## InGaZnO4 quenched into the amorphous state at 3 K ps⁻¹, O atom (bonded to 1 In and 4 Zn at 1.96 to 2.40 Å), defect-free quenched configuration #5
r2SCAN results
remark: such values missed their lab check; a learned potential made the glass
nuclear quadrupole coupling constant C_Q of ¹⁷O: -2.10 MHz
electric field gradient asymmetry parameter: 0.78